Compound; Space group; Case; Theory; Remark; Result
m-hafnium oxide; -; (S(O) + Y(Hf)) complex, charge -1, on the O site with 3 Hf at 2.04 to 2.14 Å, atom: S with 4 Hf at 2.38 to 3.17 Å, 8 O at 2.66 to 2.99 Å and 1 Y at 2.67 Å, part of the defect; r2SCAN ΔSCF; such values missed their lab check, which had only other elements; "S 2p core-level binding energy shift relative to substitutional S on the O site in charge state 0 -0.33 eV; initial-state term of ΔEB(S 2p) (reference: S on the O site, defect charge 0) -0.33 eV; S 2p XPS shift due to final-state effects (referenced to sulfur substituting for oxygen in the 0 charge state) 0.00 eV"
amorphous HfO2 on monolayer WS2; -; "S atom (bonded to 3 W at 2.37 to 2.38 Å; 3.2 Å from the defect's centre; 1.4 Å into the monolayer WS2 from the other interface) at an S vacancy (charge -1; spin moment 1 μB; 1.5 Å into the monolayer WS2 from the interface) in a stack"; HSE06 ΔSCF on HSE06+D3(BJ) geometries; "atoms' shifts narrowly missed their lab check; one small model of the interface; the mean of any spin-split line"; S 2p XPS shift relative to the mean line of pristine monolayer WS₂ -0.61 eV
sphalerite (zinc sulfide); -; (Na(Zn) + v(S)) complex, charge +1, atom: S with 3 Zn at 2.28 to 2.30 Å and 1 Na at 2.63 Å, 2.6 Å from the defect; PBEsol ΔSCF on r2SCAN geometries; such values missed their lab check, which had only other elements; S 2p BE shift vs. pristine crystal -0.27 eV
2H-WS2; P63/mmc; vacancy of S next to a vacancy of W, 2H polytype, at the measured lattice, charge -2, atom: S with 2 W at 2.34 to 2.38 Å, 2.4 Å from the defect; r2SCAN ΔSCF; "such values missed their lab check, which had only other elements; the ground state's spin is unsure"; "S 2p BE shift vs. pristine crystal -2.08 eV; S 2p BE shift due to initial-state effects, relative to the perfect lattice -1.85 eV; final-state relaxation contribution to the S 2p BE shift from the perfect-lattice value -0.23 eV"
beta-Ga2O3; C2/m; Cl on O's site next to S on O's site, charge +1, on the O site with 3 Ga at 1.84 to 1.94 Å, atom: S with 3 Ga at 2.18 to 2.29 Å and 2 O at 2.81 Å, part of the defect; r2SCAN ΔSCF; such values missed their lab check, which had only other elements; "S 2p core-level binding energy shift relative to substitutional S on the O site in charge state 0 0.37 eV; initial-state term of ΔEB(S 2p) (reference: S on the O site, defect charge 0) 0.40 eV; S 2p XPS shift due to final-state effects (referenced to sulfur substituting for oxygen in the 0 charge state) -0.03 eV"